Computed values

r²SCAN run on triclinic TiMo3S6Te2 [P1, no. 1], neutral S vacancy (site 5 of 6), 24-atom supercell finished: density of states within about 0.4 eV of the Fermi level = 0.487 states/eV per atom
r2SCAN+SOC run on triclinic ordered Sc3AsTe1.5Se0.5 [P-1, no. 2], P at the Te position (site 1 of 2), 1 out of 9 finished: density of states within about 0.4 eV of the Fermi level = 0.481 states/eV per atom
r2SCAN+SOC run on CuZnBi, Sn substituting for Bi in a sheet, 1 in 8 (remark: doubtful) finished: density of states within about 0.4 eV of the Fermi level = 0.295 states/eV per atom
PBEsol run on L12 NbRu3, Pd at the Ru position, 1 out of 24 finished: density of states within about 0.4 eV of the Fermi level = 1.041 states/eV per atom
PBEsol run on Nb4GaC3 [P63/mmc] finished: density of states within about 0.4 eV of the Fermi level = 0.294 states/eV per atom
r²SCAN run on orthorhombic Hf2Cu3Ga intermetallic [Fmmm, no. 69] finished: density of states within about 0.4 eV of the Fermi level = 0.643 states/eV per atom
HSE06 run on orthorhombic MgPt4Ni3Pd intermetallic [Fmm2, no. 42] finished: density of states within about 0.4 eV of the Fermi level = 0.325 states/eV per atom, spin polarisation near the Fermi level = -14.95 %, largest spin moment on one atom = 1.362 μB
r2SCAN+D3(BJ) run on hexagonal zirconium molybdenum sulfide ZrMo3S8 [P-6m2, no. 187], Bi at the Mo position (site 2 of 2), 1 out of 9 finished: density of states within about 0.4 eV of the Fermi level = 0.229 states/eV per atom
PBEsol run on tetragonal Pt8LiCu23 intermetallic [P4/mmm, no. 123] finished: density of states within about 0.4 eV of the Fermi level = 0.480 states/eV per atom
r2SCAN+SOC run on orthorhombic LiIrSn4 intermetallic [Fmmm, no. 69], Cu at the Li position, 1 out of 4 finished: density of states within about 0.4 eV of the Fermi level = 0.211 states/eV per atom
HSE06 run on NbSeI [F-43m] (remark: doubtful: the run may have ended in a false, metastable or unconverged electronic or spin state) finished: density of states within about 0.4 eV of the Fermi level = 0.661 states/eV per atom
PBEsol run on tetragonal tantalum titanium oxide Ta2TiO6 [P42/mnm, no. 136], neutral Ti vacancy, 36-atom supercell finished: density of states within about 0.4 eV of the Fermi level = 0.352 states/eV per atom, spin polarisation near the Fermi level = 28.37 %, net spin moment of the cell = 2.429 μB, largest spin moment on one atom = 0.524 μB
r2SCAN+SOC run on Hf4Nb2TiC7 [Imm2], Ge substituting for C (site 3 of 7), 1 in 14 finished: density of states within about 0.4 eV of the Fermi level = 0.252 states/eV per atom
HSE06 run on V15Ru [Pm-3m], Cr substituting for V (site 4 of 4), 1 in 30 finished: density of states within about 0.4 eV of the Fermi level = 1.106 states/eV per atom
rev-vdW-DF2 run on monoclinic Y6CSe5 [C2/m, no. 12], neutral native Se interstitial, 36-atom supercell finished: density of states within about 0.4 eV of the Fermi level = 0.353 states/eV per atom
AM05 run on orthorhombic TiRhPdCu intermetallic [Pmmm, no. 47], Ta at the Ti position, 1 out of 8 finished: density of states within about 0.4 eV of the Fermi level = 0.533 states/eV per atom
r²SCAN run on Sr2MgRhO6 [R-3] (remark: not the ground state) finished: density of states within about 0.4 eV of the Fermi level = 0.291 states/eV per atom, spin polarisation near the Fermi level = -32.30 %, largest spin moment on one atom = 1.349 μB
SOGGA run on orthorhombic Y5Ir2Ga intermetallic [Fmmm, no. 69] finished: density of states within about 0.4 eV of the Fermi level = 0.950 states/eV per atom
PBEsol run on tetragonal YPt2B2C [I4/mmm, no. 139], N at the C position, dopant: N, 20% finished: density of states within about 0.4 eV of the Fermi level = 0.305 states/eV per atom
rVV10 run on monoclinic PtSTe [Pm, no. 6], Bi at the Te position (site 1 of 4), 1 out of 8 finished: density of states within about 0.4 eV of the Fermi level = 0.322 states/eV per atom
HSE03 run on rhombohedral calcium bismuth sulfide Ca2BiS [R-3m, no. 166] finished: density of states within about 0.4 eV of the Fermi level = 0.257 states/eV per atom
LDA run on tetragonal lanthanum manganese aluminum carbide LaMn2Al2C [P4/mmm, no. 123], neutral Mn vacancy, 24-atom supercell finished: density of states within about 0.4 eV of the Fermi level = 0.607 states/eV per atom, spin polarisation near the Fermi level = -29.74 %, net spin moment of the cell = 8.513 μB, largest spin moment on one atom = 2.318 μB
PBEsol run on cubic ZrIrCuAl intermetallic [F-43m, no. 216], neutral Ir vacancy, 32-atom supercell finished: density of states within about 0.4 eV of the Fermi level = 0.585 states/eV per atom
HSE06 run on trigonal yttrium aluminum germanide Y3Al4Ge2 [P31m, no. 157] finished: density of states within about 0.4 eV of the Fermi level = 0.327 states/eV per atom
r2SCAN+D3(BJ) run on HfTaSe2Te2 [P-1], neutral Te vacancy (next to 1 Hf and 2 Ta), 24-atom cell finished: density of states within about 0.4 eV of the Fermi level = 0.387 states/eV per atom
r²SCAN run on trigonal ordered W1.5Mo1.5CrN4 [P3m1, no. 156], Sn at the Mo position (site 2 of 3), dopant: Sn, 16.7% (remark: doubtful: the cell isn't fully relaxed) finished: density of states within about 0.4 eV of the Fermi level = 0.449 states/eV per atom
PBEsol run on Y5Al3C4 [P4/mbm], P substituting for C (next to 1 Al), 1 in 16 finished: density of states within about 0.4 eV of the Fermi level = 0.339 states/eV per atom
r²SCAN run on rhombohedral FeCo2Ni intermetallic [R3m, no. 160], Ga at the Ni position, dopant: Ga, 25% finished: density of states within about 0.4 eV of the Fermi level = 0.750 states/eV per atom, spin polarisation near the Fermi level = -60.16 %, net spin moment of the cell = 26.43 μB, largest spin moment on one atom = 2.778 μB
MS1 run on TaPd5Al [P4/mmm], neutral Pd-on-Ta antisite, 28-atom cell finished: density of states within about 0.4 eV of the Fermi level = 0.331 states/eV per atom
r²SCAN run on trigonal AuAg8In3 intermetallic [P3m1, no. 156], neutral antisite In on the Ag sublattice (site 3 of 8), 48-atom supercell (remark: doubtful) finished: density of states within about 0.4 eV of the Fermi level = 0.241 states/eV per atom
PBEsol run on rhombohedral Sc2Co3Ga intermetallic [R-3m, no. 166], neutral O at an interstitial site, 24-atom supercell finished: density of states within about 0.4 eV of the Fermi level = 1.082 states/eV per atom, spin polarisation near the Fermi level = -15.40 %, net spin moment of the cell = 2.898 μB, largest spin moment on one atom = 0.767 μB
r2SCAN+rVV10 run on tetragonal scandium iron aluminum silicide Sc2FeAl4Si2 [I4/mmm, no. 139] finished: density of states within about 0.4 eV of the Fermi level = 0.401 states/eV per atom